Calculated properties

ordered In0.4Ga0.4Al0.2As (space group R3m), +1% [1-100] uniaxial strain; DFT-PBE; mean transverse strain ε_trans -0.240 %